| Formula | Space group | Functional | Result |
|---|---|---|---|
| YAlS3 | No. 148 | DFT (r2SCAN) | elastic stiffness constant C11 140 GPa; elastic stiffness constant C12 73.0 GPa; elastic stiffness constant C13 57.0 GPa; elastic stiffness constant C33 136 GPa; elastic stiffness constant C44 43.7 GPa; elastic stiffness constant C14 -1.2 GPa |
| cubic langbeinite Rb2Cd2(SO4)3 | - | DFT (r2SCAN) | bulk modulus B 37 GPa |
| C8H9N3S | P21 | r²SCAN+rVV10 shifted to the HSE06 gap | refractive index n at 15° from [100] (λ = 589 nm) 1.67; refractive index n along [010] at λ = 589 nm 1.97; refractive index at 589 nm at 17° to the c axis 2.20 |
| CuMg2InS4 | I-42m | DFT (r2SCAN) | electron effective mass for density of states calculations 0.24 mₑ; effective DOS N_c (T = 300 K) 2.9e+18 cm⁻³; E_CB2 − E_CB1 1.17 eV; hole effective mass 2.2 mₑ; hole DOS effective mass 6.2 mₑ; valence band effective density of states N_v at room temperature 3.9e+20 cm⁻³ |
| Na3Ce2NpS6 | No. 12 | hybrid DFT (HSE06) | computed smallest direct gap 2.15 eV |
| NaCoHP2O7 | No. 1 | r²SCAN+U | maximum sphere-projected spin moment 2.64 Bohr magnetons |
| KGaGeSe3 | Cmcm | r²SCAN+rVV10 | energy offset between the first and second valence bands 0.76 eV |
| Ni6InAs | No. 123 | DFT (r2SCAN) | interband ε_2 at 0.5 eV 46; interband ε_2 at 0.75 eV 76; interband ε_2 at 1 eV 71; interband ε_2 at 1.25 eV 62; interband ε_2 at 1.5 eV 48; interband ε_2 at 2 eV 20 |
| AgVBr6 | No. 148 | r²SCAN+rVV10 shifted to the HSE06 gap | ordinary refractive index at 589 nm 1.76; refractive index n_c at 589 nm 1.18 |
| LaW9O28 | No. 183 | r²SCAN+U | nearest-neighbour W–O distance 1.73 angstrom; nearest-neighbour La–O distance 2.04 angstrom |
| LaY5Te6 | C2/m | r²SCAN+rVV10 | σ_abs/V for a small spherical nanoparticle in water at λ = 400–700 nm 28 μm²/μm³; σ_abs/V for a small spherical nanoparticle in water at λ = 700–1350 nm 17 μm²/μm³ |
| Al4SnS7 | No. 31 | DFT (r2SCAN) | average Al Bader charge 2.35 e; average Sn Bader charge 1.13 e; average S Bader charge -1.50 e |
| Sc2MgS | No. 166 | DFT (r2SCAN) | wavelength at the reflectance minimum 700 nm; reflectivity at the dip 48 % |
| Ca2MgPd5Zn2 | No. 127 | DFT (r2SCAN) | nearest-neighbour Pd–Zn distance 2.51 angstrom; nearest-neighbour Mg–Pd distance 2.79 angstrom; nearest-neighbour Ca–Zn distance 2.80 angstrom |
| In2SnSb3 | No. 9 | r²SCAN+rVV10 | volume 36 Å^3/atom |
| La2Ru2Si2B | C2/m | DFT (r2SCAN) | absolute value of the nuclear quadrupole coupling constant of ruthenium 24.7 MHz; highest pure quadrupole resonance frequency of ruthenium 6.80 MHz; Si-site V_zz 3.96 ×10²¹ V/m²; electric field gradient asymmetry η at the silicon nucleus 0.96; B-site V_zz -1.89 ×10²¹ V/m²; electric field gradient asymmetry η at the boron nucleus 0.18 |